Calculated properties

An O atom (bonded to 2 In, 1 Ga and 1 Zn; 2.91 Å from the defect) at interstitial H (charge -1; as H on metal; nearest metals Ga at 1.6 Å, Ga at 2.1 Å, Zn at 3.3 Å, In at 3.3 Å and Ga at 3.3 Å) in amorphous InGaZnO4 was studied in r²SCAN (remark: such values missed their lab check; a learned potential made the glass; usually not the lowest form at this charge), where its nuclear quadrupole coupling constant C_Q of ¹⁷O equals 1.36 MHz and its electric-field-gradient (EFG) asymmetry η equals 0.25.